First-principles data

According to DFT-HSE06, Ti4RuAg (P4/mmm) has a B$_{0}$ of 141 GPa.